First-principles data

HISS predicts that Ga3ZnBa [I4mm, #107] (remark: without LO-TO splitting) has a highest-frequency Γ mode without LO–TO splitting of 186 1/cm.
DFT (LDA) predicts that MgY3N [Pmmm] has an electronic density of states near the Fermi level (within about 0.2 eV) of 0.754 states/eV per atom.
DFT-PBEsol gives GaAlY6N2 [Fm-3m, #225] a K0 of 96 GPa.
DFT-HSE06 gives Sr5Ga [P4/mmm] an electronic density of states near the Fermi level (within about 0.2 eV) of 0.771 states/eV per atom.
DFT-PBEsol gives NiAs-type baria [P6_3/mmc, #194] (-2% biaxial strain in the (11-20) plane) a lowest optical-branch frequency at the BZ center (negative for an imaginary mode) of 85.43 1/cm.
CHGNet 0.3.0 (machine-learned potential) predicts that tungsten diarsenide (WAs2) [C2/m, #12] (-0.5% biaxial strain in the (001) plane) (remark: without LO-TO splitting) has a highest-frequency Γ mode without LO–TO splitting of 230 1/cm.
DFT-r2SCAN gives ZrAuGa [F-43m] (remark: without LO-TO splitting) a highest-frequency Γ mode without LO–TO splitting of 195 1/cm.
DFT-PBEsol gives Zn2Cu4Ca [I4/mmm, #139] a formation energy per atom of -0.12 eV atom⁻¹.